Task: estimate the r2SCAN result for SrB2PbS6 (space group #148).
Answer: mass density 3.528 g/cm3, average nearest-neighbor distance ⟨d_NN⟩ 2.014 Å, unit-cell edge length a 6.232 Å, c-axis lattice parameter 21.36 Å and first-shell ⟨d⟩ at the S site 1.804 Å

Q: What does r2SCAN+D3(BJ) give for C14H18Ag2Cl4P2 (space group #12)?
A: The mass density is 2.052 g/cm3, the average nearest-neighbor distance ⟨d_NN⟩ is 1.334 Å, the unit-cell edge length a is 18.77 Å, the lattice parameter b is 6.657 Å, the c-axis lattice parameter is 8.305 Å and the conventional unit-cell parameter β is 109.1 deg.